Formula & Symmetry & Case & Functional & Remark & Result \\
\hline
Heusler MnFe2Si & - & - & LDA & doubtful: the average over energy may be far from the value at the Fermi level itself, and can even change the other way & electron spin polarization in an energy window around E_F 77.92 % \\
monoclinic V4MoWMnFe & Pm & m/n superlattice, m = 2, n = 2 & r²SCAN & doubtful & electron spin polarization in an energy window around E_F 5.46 %; maximum local spin moment 2.639 μB \\
hexagonal BaCo3Pb2 & P6/mmm & - & LDA (VWN) & doubtful & electron spin polarization in an energy window around E_F -15.50 %; maximum local spin moment 0.157 μB \\
tetragonal CrRh3Zn2 & P4/mmm & - & GGA-PBEsol & - & electron spin polarization in an energy window around E_F 46.49 %; maximum local spin moment 2.009 μB \\